- Fe3Ni7 (C2/m), +3% biaxial strain in the (001) plane: HSE06 DOS within ~0.2 eV of E_F 0.209 states/eV per atom, spin polarization P close to the Fermi level 8.04 %, largest on-site spin moment 3.515 μ_B
- α-silver aluminum oxide, uniaxially strained by +0.75% along [11-20]: WC electron band mass 0.48 mₑ
- Hf3Rh (Pm-3n): BLYP computed band-gap energy 0.00 eV
- CoMnGe (No. 107): PBEsol (remark: doubtful) lattice parameter c 8.810 angstrom
- Co2TiSi6 (No. 164): vdW-DF-C09 (remark: doubtful: it includes the strain energy of another functional's geometry) formation energy from the elements -0.45 eV atom⁻¹
- ordered YAl0.5In0.5N2 (No. 65): PET-OMAD-S (machine-learned potential) (remark: without LO-TO splitting) highest Γ-point phonon frequency 638 cm⁻¹
- Ni2AsI (No. 160), at 0.5 GPa: rev-vdW-DF2 cell volume per atom 19.8 Å^3/atom
- Al3Cu2CoTaScLi (No. 6), (001)-plane biaxial strain: +1.6%: PET-MAD-S 1.6 (machine-learned potential) cell volume per atom 15.3 Å^3/atom
- C6Cl4Se6Ru2 (No. 12), at 2 GPa: r2SCAN+rVV10 cell volume per atom 24.1 Å^3/atom
- GeCSi6 (No. 35): PBEsol cell volume per atom 18.8 Å^3/atom
- CrTi6Sb2 (No. 38), at 6 GPa: PBEsol cell volume per atom 16.4 Å^3/atom
- BAlPSb (No. 25): r2SCAN cell volume per atom 18.9 Å^3/atom
- Ga3Al2P4As (R3m), +1.5% biaxial strain in the (0001) plane: PET-OMat-S+D3(BJ) (machine-learned potential) cell volume per atom 21.2 Å^3/atom
- Fe2AsI (No. 160), at 1.5 GPa: LDA net magnetization 0.48 μB per atom
- NbPt2 (Fd-3m): HSE12 compression modulus 274 GPa
- CuMnY2Si4 (No. 38): PET-OMat-S (machine-learned potential) formation energy from the elements -0.56 eV atom⁻¹